Simulation summary

compound & space group & system & functional & remark & result \\
\hline
(10$\bar{1}$0) trigonal Hf$_{2}$VN$_{3}$ surface & P$\bar{3}$m1 & d$_{slab}$ = 5.4 Å & PBEsol & doubtful & E$_{vac}$ − E$_{F}$ 3.68 eV \\
monoclinic ordered PbS$_{0.625}$Se$_{0.375}$ & P2/m & P$_\text{Se}$ (site 1 of 2), substituted fraction x = 1/6 & HSE06 & doubtful: it includes the strain energy of another functional's geometry & substitution energy E$_{sub}$ 2.17 eV \\
(110) tetragonal CrN surface & I4/m & d$_{slab}$ = 15.9 Å & HSE06 & - & calculated bandgap 0.00 eV \\
monoclinic ScNbFeSi$_{2}$ & C2/m & - & r2SCAN & - & density of states within about 0.4 eV of the Fermi energy 0.707 states/eV per atom \\
monoclinic Mg$_{9}$LaSc$_{2}$ & C2/m & Zr$_\text{Sc}$, substituted fraction x = 1/6 & HSE06 & - & density of states within about 0.4 eV of the Fermi energy 0.682 states/eV per atom \\
(110) orthorhombic SrNiIn$_{4}$ surface & Cmcm & d$_{slab}$ = 4.3 Å & PBEsol & - & surface energy per unit area 0.89 J/m^2 \\
hexagonal MgCu$_{3}$Ga$_{2}$ & P6$_{3}$/mmc & - & r2SCAN & - & density of states within about 0.4 eV of the Fermi energy 0.272 states/eV per atom \\
(100) tetragonal MgAg$_{2}$GeSe$_{4}$ surface & I$\bar{4}$ & d$_{slab}$ = 8.9 Å & LDA & - & calculated lowest direct bandgap 1.090 eV \\